Calculated properties

crystal & symmetry & theory & computed least direct gap [eV] \\
\hline
Am2TaVO6 & P21/c & HSE06 & 0.24 \\